First-principles data

r2SCAN+SOC gives YLu₅Ru₄Ni₂ in I4/mmm (pressure: 3 GPa) a D(E) averaged from about 0.4 eV below to about 0.4 eV above E_F of 0.483 states/eV per atom.